First-principles data

At the r2SCAN with HSE06 band edges level, a NiSb2 contact on GaN(0001) (remark: this method failed its lab check) shows an electron barrier of 0.81 eV and a hole barrier of 2.34 eV. According to r2SCAN+rVV10, Hf(0001) on KCl(001) (rock salt structure) (remark: this method failed a lab check: a work of adhesion's change between two substrates) has a work of separation of 0.47 J/m², a work of adhesion (at most twice the metal's surface energy) of 0.47 J/m² and a contact angle of 142 degrees. At the r2SCAN+rVV10 with HSE06 band edges level, LaMg2(100) [Fd-3m] on top of NaF(100) [Fm-3m] (remark: this method failed a lab check: a barrier's change between two metals on one substrate) shows an electron barrier of 1.88 eV and a hole barrier of 6.96 eV. At the r2SCAN+rVV10 with HSE06 band edges level, Nb2B3(010) [Cmcm] on top of B(01-12) [R-3m] (remark: this method failed a lab check: a barrier's change between two metals on one substrate) shows an electron barrier of 1.61 eV and a hole barrier of 0.44 eV. At the r2SCAN+rVV10 level, a WSi2N4/MoTeSe van der Waals heterostructure shows a binding energy of 19.27 meV/Å², a spacing of 3.413 Å and an interface dipole of -0.156 eV. At the r2SCAN+rVV10 with dielectric-dependent hybrid r2SCAN band edges level, I-42d ZnSnAs2(100) on P-4m2 InGaP2(001) [zincblende (100)], fit 4 (remark: not checked against measurements) shows a valence offset (film less substrate) of 0.53 eV and a conduction offset (film less substrate) of -0.74 eV. According to r2SCAN+rVV10 with HSE06 band edges, Co(0001) [P63/mmc] on top of ZnO(0001)A [P63mc] (remark: this method failed a lab check: a barrier's change between two metals on one substrate) has an electron barrier of 0.59 eV and a hole barrier of 1.93 eV. According to r²SCAN, ZrSi on Si(110), with segregated Ag has an interface energy of 1.40 J/m². According to r2SCAN+rVV10, a NdHg(100) [Pm-3m]/ZnSe(100) [F-43m] stack has a shortest distance across of 2.84 Å and an interface dipole of -0.58 eV. At the r2SCAN+rVV10 level, I-42d CuAlTe2(110) on P-4m2 AlInAs2(100) [zincblende (110)] shows a work of separation of 1.38 J/m², a shortest distance across of 2.34 Å and an interface dipole of -0.07 eV. At the r2SCAN+rVV10 level, an YP(100) [Fm-3m]/Cu2WS4(001) [I-42m] stack shows a shortest distance across of 3.00 Å and an interface dipole of -0.23 eV. At the r2SCAN with HSE06 band edges level, TiRu on α-Ga2O3(11-20) (remark: this method failed its lab check) shows an electron barrier of 0.34 eV and a hole barrier of 4.28 eV. At the r2SCAN+rVV10 level, a LaMg(110) [Pm-3m]/ZrGe2(021) [Cmcm] stack shows a work of separation of 2.50 J/m², a shortest distance across of 2.67 Å and a contact potential of -1.35 eV. At the r2SCAN+rVV10 level, a MoS2(0001) [P63/mmc]/MgAl2O4(111) [Fd-3m] stack shows a work of separation of 0.86 J/m², a shortest distance across of 2.31 Å and an interface dipole of 1.04 eV. According to r2SCAN+rVV10 with HSE06 band edges, Fd-3m Si(110) on F-43m GaAs(110) (remark: this method missed its lab check) has a conduction offset (film less substrate) of -0.52 eV. Experiment gives the interface of Si with GaAs a conduction band offset of 0.19 eV (GaAs's edge is the higher, (110) face, amorphous Si on GaAs(110), photoemission). According to r2SCAN+rVV10, a HgIn(01-12) [R-3m]/SrPd2(111) [Fd-3m] stack has a work of separation of 2.06 J/m², a shortest distance across of 2.65 Å and a contact potential of 1.17 eV. At the r²SCAN level, largely disordered Zr3Tl/a-HfO2, interfacial oxygen 7 nm⁻² (remark: a learned potential made the glass) shows a work function of the parted electrode of 3.739 eV. At the r2SCAN+rVV10 level, P63/mcm Sc5Ge3(10-10) on R-3m LaCuO2(01-12) shows a shortest distance across of 2.02 Å and an interface dipole of 0.90 eV. According to dielectric-dependent PBE0, amorphous Lu0.9Ga0.1O1.5 on GaN (remark: a learned potential made the glass) has a calculated insulator gap of 5.455 eV. At the r2SCAN with HSE06 band edges level, a Ti2N contact on InGaAs2(001) (remark: this method failed its lab check) shows an electron barrier of 0.09 eV and a hole barrier of 0.43 eV. At the r2SCAN+rVV10 with HSE06 band edges level, SrCaGe(001) [Pnma] grown on SnO2(100) [P42/mnm] shows a valence offset (film less substrate) of 3.42 eV and a conduction offset (film less substrate) of 1.42 eV. At the r2SCAN+rVV10 level, an Y2O3(110) [Ia-3]/Si3Ge(112) [P-4m2] [diamond structure (110)] stack shows a work of separation of 2.01 J/m², a shortest distance across of 1.70 Å and an interface dipole of -3.38 eV. At the r2SCAN+rVV10 with HSE06 band edges level, CdSe(110) [F-43m] grown on CuGaTe2(110) [I-42d] (remark: this method missed its lab check) shows a conduction offset (film less substrate) of -0.87 eV. According to r2SCAN+rVV10, Fm-3m PrH2(110) on P4/nmm SnO(001) has a shortest distance across of 3.30 Å and an interface dipole of -1.90 eV. According to r²SCAN, Si0.5Ge0.5 on (111) Si with As substitution for either Ge or Si at the interface (1.95·10¹⁴ at./cm²) (remark: the alloy is an ordered stand-in) has a segregation energy (from the interior of Si) of 0.01 eV, a segregation energy (from the interior of Si0.5Ge0.5) of -0.09 eV and a partition energy (inside Si0.5Ge0.5 less inside Si) of 0.10 eV. According to r2SCAN+rVV10, Al(001) on CaCO3(10−14) (calcite structure) (remark: this method failed its lab check) has a work of separation of 0.48 J/m², a work of adhesion (at most twice the metal's surface energy) of 0.48 J/m² and a contact angle of 127 degrees. According to r2SCAN+rVV10, a Gd3GaO6(110) [Cmc21]/Bi2Se3O10(100) [C2/c] stack has a work of separation of 0.67 J/m², a shortest distance across of 1.79 Å and an interface dipole of -1.12 eV. According to r2SCAN+rVV10 with HSE06 band edges, YSi2(10-10) [P6/mmm] on top of In2O3(110) [Ia-3] (remark: this method failed a lab check: a barrier's change between two metals on one substrate) has an electron barrier of -0.44 eV and a hole barrier of 3.04 eV. At the r2SCAN with hybrid band edges level, a-Ga0.7Ba0.3O1.35 on a 4H-SiC substrate (remark: a learned potential made the glass; this method failed a lab check: barrier for electrons) shows an electron barrier of -0.443 eV. According to r²SCAN, largely disordered Zn3Al/a-HfO2, interfacial oxygen 4.5 nm⁻² (remark: a learned potential made the glass) has a work function of the parted electrode of 5.021 eV. At the r2SCAN+rVV10 level, TiAl(101) in contact with ZnGa2O4(001) (spinel type) (remark: this method failed its lab check) shows a work of separation of 1.63 J/m², a work of adhesion (at most twice the metal's surface energy) of 1.63 J/m² and a contact angle of 102 degrees. At the r2SCAN+rVV10 level, a Ta2Ni(110) [I4/mcm]/GeTe(11-20) [R3m] stack shows a shortest distance across of 2.61 Å and an interface dipole of -0.90 eV.